At the PBEsol on r²SCAN geometries level, Ir diffusion by exchange with a vacancy in titanium nitride (TiN) [Fm-3m] (N-site substitutional–vacancy pair, vacancy also on the N site) (remark: the same calculation in r2SCAN missed its lab check) shows an extrinsic diffusion activation energy (fixed vacancy concentration) of 3.07 eV. At the PBEsol on r²SCAN geometries level, Zn diffusion by exchange with a vacancy in rhodium silicide (RhSi) [Pnma] (Si-substitutional, in a pair with V_Si, axes chosen so that c > a > b) (remark: the same calculation in r2SCAN missed its lab check) shows an extrinsic diffusion activation energy (fixed vacancy concentration) of 0.66 eV. According to optB86b-vdW on r²SCAN geometries, Be diffusion by exchange with a vacancy in ruthenium aluminide (RuAl) [Pm-3m] (Al-site substitutional–vacancy pair, vacancy also on the Al site) (remark: the same calculation in r2SCAN missed its lab check; an upper bound; the vacancy wasn't relaxed in its final electronic state) has an extrinsic diffusion activation energy (fixed vacancy concentration) of 2.84 eV. According to r2SCAN, Ir migration by the vacancy mechanism in TaSi2 [P6222] (on Si's site, paired with a vacancy of Si) (remark: this method missed its lab check) has an extrinsic diffusion activation energy (fixed vacancy concentration) of 0.62 eV. At the optB86b-vdW on r²SCAN geometries level, Li migration by the vacancy mechanism in OsAl [Pm-3m] (on Al's site, paired with a vacancy of Al) (remark: the same calculation in r2SCAN missed its lab check; a lower, disordered structure isn't counted; a lower path may be missing) shows an extrinsic diffusion activation energy (fixed vacancy concentration) of 2.90 eV. At the r2SCAN level, Pd diffusion by exchange with a vacancy in niobium disilicide (NbSi2) [P6_222] (Si-site substitutional–vacancy pair, vacancy also on the Si site) (remark: this method missed its lab check) shows an extrinsic diffusion activation energy (fixed vacancy concentration) of 0.64 eV. At the r2SCAN level, Ca diffusion by exchange with a vacancy in molybdenum mononitride (MoN) [Pnma] (substituting for Mo, with an Mo vacancy partner, cell setting b < c < a) (remark: this method missed its lab check; the perfect host can distort, which makes this less sure; a structure wasn't relaxed in its final electronic state) shows an extrinsic diffusion activation energy (fixed vacancy concentration) of 2.44 eV. At the PBEsol on r²SCAN geometries level, Rh diffusion by exchange with a vacancy in titanium monosilicide (TiSi) [Pnma] (substituting for Si, with an Si vacancy partner, cell setting b < c < a) (remark: the same calculation in r2SCAN missed its lab check; an upper bound) shows an extrinsic diffusion activation energy (fixed vacancy concentration) of 1.82 eV. According to PBEsol on r²SCAN geometries, Sc migration by the vacancy mechanism in Pd2Si [P-62m] (on Pd's site, paired with a vacancy of Pd) (remark: the same calculation in r2SCAN missed its lab check) has an extrinsic diffusion activation energy (fixed vacancy concentration) of 1.26 eV. At the optB86b-vdW on r²SCAN geometries level, Cu migration by the vacancy mechanism in NiSi2 [Fm-3m] (on Si's site, paired with a vacancy of Si) (remark: the same calculation in r2SCAN missed its lab check) shows an extrinsic diffusion activation energy (fixed vacancy concentration) of 1.64 eV. According to RPBE on r²SCAN geometries, La diffusion by exchange with a vacancy in AlSc [Pm-3m] (Sc-site substitutional–vacancy pair, vacancy also on the Sc site) (remark: the same calculation in r2SCAN missed its lab check; the whole cell distorts, so it may depend on the cell's size; may not be converged with the cell's size; an upper bound) has an extrinsic diffusion activation energy (fixed vacancy concentration) of 1.39 eV. At the optB86b-vdW on r²SCAN geometries level, Zr diffusion by exchange with a vacancy in iridium oxide (IrO2) [P4_2/mnm] (Ir-site substitutional–vacancy pair, vacancy also on the Ir site) (remark: the same calculation in r2SCAN missed its lab check; a structure wasn't relaxed in its final electronic state) shows an extrinsic diffusion activation energy (fixed vacancy concentration) of 4.49 eV.